DFT results

compound	space group	system	method	remark	result
In₆Pd₂Rh	P3̄m1	-	PET-MAD-S 1.6 (machine-learned potential)	-	volume 21.6 Å3/atom
Pt₅Ru	Amm2	-	PBEsol	-	volume 14.8 Å3/atom
Li2BrI	Cm	(010) surface, 6.5 Å film	GW (G0W0 from PBE)	doubtful	theoretical smallest valence-to-conduction band gap at the same k-point 7.371 eV
CuHgIS(010) slab	Pna2₁	film 4.2 angstroms in thickness	HISS	-	electron affinity 3.34 eV
Pb5CdS3Se3	Pmm2	neutral Li interstitial, 24-atom cell, from the pure elements	LDA	doubtful: it includes the strain energy of another functional's geometry	E_f -0.68 eV
CaCr₂O₈Sr	C2/m	-	PBEsol	-	theoretical band gap 2.63 eV
CV₃(110) slab	Cmcm	film 8.4 angstroms in thickness	optPBE-vdW	-	mean density of states in a window of roughly ±0.2 eV centred on EF 0.795 states/eV per atom
CdCo2F6	P-31m	(10-10) surface, 4.5 Å film	r2SCAN+rVV10	-	magnetization M 0.67 μB/atom